Computed values

1. thortveitite-type Sc2Ge2O7 in C2/m, (110) surface, 15.4 Å film: DFT (PBEsol) surface energy 0.93 J/m²
2. (001) CoGa2Al6 surface in Immm, 18.7 Å film: DFT (PBEsol) surface energy 1.01 J/m²